Compound; Space group; Case; Functional; Isomer shift (IS) at the Ru site relative to Ru metal [mm/s]; Quadrupolar coupling constant at the Ru nucleus [mm/s]
Ru-Zn-Sn compound Ru₂ZnSn; Fm-3m; ruthenium-99 Mössbauer spectra; r2SCAN; -0.69; 0.00